DFT results

formula, symmetry, functional, result
LiNiF4, I4_1md, r²SCAN+U, mass density 3.85 g/cm3; energy relative to competing phases 13 meV per atom
MgNi(OH)6, P1, r²SCAN+rVV10, mass density 3.21 g/cm3; energy relative to competing phases 21 meV per atom; atomisation energy per atom 4.03 eV per atom
LaCoSb2, P4/nmm, r2SCAN, mass density 7.42 g/cm3; electronic density of states at the Fermi level N(EF) 0.50 per eV per atom
LiInSn, P6_3mc, r2SCAN, mass density 5.37 g/cm3; energy relative to competing phases 34 meV per atom; atomisation energy per atom 2.68 eV per atom; electronic density of states at the Fermi level N(EF) 0.07 per eV per atom
AcTh2PS4, P2_1/c, r²SCAN+rVV10, mass density 7.27 g/cm3; energy relative to competing phases 25 meV per atom; atomisation energy per atom 6.31 eV per atom
ordered K3Sb3.5As3.5, P3, PBE, mass density 3.21 g/cm3; energy relative to competing phases 17 meV per atom; atomisation energy per atom 2.55 eV per atom
Tl4Fe3Cl12, I4/mmm, r²SCAN+U+rVV10, mass density 4.97 g/cm3; energy relative to competing phases 11 meV per atom
BaZrB2O6, C2, r2SCAN, mass density 5.19 g/cm3; energy relative to competing phases 81 meV per atom; atomisation energy per atom 6.81 eV per atom
WAl2, Cmcm, PBE, mass density 8.61 g/cm3; atomisation energy per atom 5.18 eV per atom; electronic density of states at the Fermi level N(EF) 0.27 per eV per atom
K2La2ZnS5, P3m1, r²SCAN+rVV10, mass density 3.60 g/cm3; atomisation energy per atom 4.63 eV per atom
K2Zn3Te4, P4_2/nnm, r²SCAN+rVV10, mass density 4.77 g/cm3; atomisation energy per atom 2.65 eV per atom
LiLaB2O5, C2, r2SCAN, mass density 4.09 g/cm3; energy relative to competing phases 47 meV per atom; atomisation energy per atom 6.51 eV per atom